We ran DFT (PBEsol) on CaYPt₄In₂(112̄0) surface [P6̄m2] (t_film = 9.1 Å) and found that its near-Fermi-level density of states (DOS, window half-width ≈ 0.2 eV) is 0.472 states/eV per atom. We ran N12 on Ti₂TaC₂N(101̄0) surface [P3̄m1] (t_film = 10.6 Å) and found that its near-Fermi-level density of states (DOS, window half-width ≈ 0.2 eV) is 0.397 states/eV per atom. When a film, in (110) orientation, of Cs₂TcBr₆ (around 11 Å in thickness, indices relative to the ordered structure's axes, outermost Br exchanged for Cl) is calculated with DFT (PBEsol), the near-Fermi-level density of states (DOS, window half-width ≈ 0.2 eV) is 1.500 states/eV per atom. When HfCu₂ [P6/mmm] is calculated with optB86b-vdW, the near-Fermi-level density of states (DOS, window half-width ≈ 0.2 eV) is 0.477 states/eV per atom and the average vF is 4.534 10⁵ m/s.